At the DFT (r2SCAN) level, a neutral Os vacancy in NaOsO3 (Pnma) (Os-rich) shows a ΔEf of 3.61 eV. At the DFT (r2SCAN) level, the (0001) face of trigonal EuMn2As2 (P-3m1) (outermost layer Mn, subsurface As and Eu) shows a mean surface excess energy per unit area of 1.06 J m-2 and an isotropic part of the mean tensile surface stress of -0.2 N/m. At the DFT (r2SCAN) level, the (20-1) face of monoclinic Ta5Se8 (C2/m) (outermost layer Ta, subsurface Se and, on the other side, outermost layer Se, subsurface 2 Se) shows a mean surface excess energy per unit area of 0.76 J m-2 and an isotropic part of the mean tensile surface stress of -0.6 N/m. At the DFT (r2SCAN) level, the (001) face of tetragonal YCu2Si2 (I4/mmm) (outermost layer half a plane of Y, subsurface Si) shows an isotropic part of the surface stress tensor (positive for tension) of 0.7 N/m. At the DFT (r2SCAN) level, the (001) face of orthorhombic RbHg2 (Imma) (outermost layer Rb, subsurface 2 Hg) shows a work function φ of 2.09 eV. At the DFT (r2SCAN) level, the (0001) face of rhombohedral scandium(III) sulfide (R-3) (outermost layer half a plane of Sc, subsurface 3 S, from the bulk band edges) shows a conduction band minimum below the vacuum level of 2.68 eV. At the DFT (r2SCAN) level, a dilute B solute on Ge's site in Cr3Ge (Pm-3n) (remark: with a chemical potential of -0.03 eV for the replaced atom) shows a heat of solution ΔH_sol from the pure element of 0.87 eV. At the r2SCAN with HSE06 band edges level, F vacancy in BaSrAg2Te2F2 (P4mm) (in the growth that favours it most) shows a formation energy (EF = Eg/2) of 1.62 eV. At the DFT (r2SCAN) level, a random alloy of MgSi0.125Ge0.875N2 (Pna21) shows a formation energy from the elements of -0.81 eV per atom. According to DFT (r2SCAN), a random alloy of CaGe0.5Sn0.5 (Cmcm) has a mean nearest-neighbour Ge–Ge distance of 2.62 Å, an average Ge–Sn nearest-neighbor distance of 2.76 Å and a mean nearest-neighbour Sn–Sn distance of 2.89 Å. According to r2SCAN with HSE06 band edges, the point defect Eu_{La} in monoclinic rubidium lanthanum tungstate (C2/m) (in the growth that favours it most) has an E_f(q = +2, EF = E_VBM) of 0.32 eV, an E_f(q = 0, EF = E_VBM) of 0.12 eV and an E_f(q = -1, EF = E_VBM) of 3.31 eV. According to r2SCAN with HSE06 band edges, the point defect Ge_{N} in orthorhombic Sr7GeN6 (Pbcn) (site 8d at 0.04 0.4 0.36) (remark: further charges may be stable) has a number of unpaired spins in charge state +3 of 0.00, a number of unpaired spins in charge state +2 of 1, a number of unpaired spins in charge state 0 of 1 and a number of unpaired spins in charge state -1 of 0.00. According to hybrid DFT (HSE06), the V_{Si}–V_{N} pair in orthorhombic disilicon dinitride oxide (Cmc21) (remark: v_N–v_Si(-1) can rearrange into a lower defect; v_N–v_Si(-2) can rearrange into a lower defect; v_N–v_Si can rearrange into a lower defect) has a (2-/-) defect level above the top of the valence band of 3.13 eV and a (2-/-) defect level below the bottom of the conduction band of 3.48 eV. According to DD-RSH-CAM, the point defect Y_{i} in orthorhombic BaY2Te4 (Pnma) has a (2+/3+) defect level above the top of the valence band of 1.03 eV, a (2+/3+) defect level below the bottom of the conduction band of 0.56 eV, a (+/2+) defect level above the top of the valence band of 1.38 eV and a (+/2+) defect level below the bottom of the conduction band of 0.21 eV. At the DFT (r2SCAN) level, the (01-12) face of rhombohedral K2LiAlF6 (R-3m) (outermost layer K, subsurface F) shows an E_surf of 0.40 J m-2. According to DFT (r2SCAN), the (11-20) face of beta-sodium azide (outermost layer NaN3, subsurface NaN3, from the bulk band edges) has a conduction band minimum below the vacuum level of 1.03 eV.